formula  symmetry  case  method  mean atomic volume [A^3/atom]
NTi$_6$  P$\bar{3}$1m  +0.5% (0001) biaxial strain  MS-PBEl  16